compound, system, functional, remark, result
clean 2×1-reconstructed Si(001) surface, "band of the Si-H stretch of SiH bonded to Ge and two Si (one mode per cell) at the reacting site after the step Si2H6(g) → Si2H5* + H* (at the two atoms of one dimer (bare Si and bare Ge)), supercell cross-section 2.4 nm²", PBEsol, not checked against measurements; the product may have lower forms, IR intensity per cell from the dynamic dipole normal to the surface 7.4 km/mol
α-cristobalite SiO2(101) surface with 4.9 NH2/nm², "band of the wag of NH2 bonded to Hf and Si (the higher in wavenumber of 2 such; one mode per cell) at the reacting site after the step N-H* + HfCl4 → N-HfCl3* + HCl, supercell cross-section 1.6 nm²", PBEsol, "not checked against measurements; one of several forms of this termination; the product may have lower forms; rough, from few k-points", "absolute IR intensity A per cell (E ∥ surface, both directions summed) 210 km/mol"
β-Si3N4(0001) with 6.0 NH2/nm² and 6.0 NH/nm², "band of the rock of CH3 bonded to N (mixed with the antisymmetric deformation of CH3 bonded to N; the highest in wavenumber of 4 such; one mode per cell) at the reacting site after the step N-H* + SiMe3(NMe2) → N-SiMe2(NMe2)* + CH4, supercell cross-section 1.5 nm²", r2SCAN+rVV10, not checked against measurements; the product may have lower forms, IR intensity per cell from the dynamic dipole normal to the surface 10 km/mol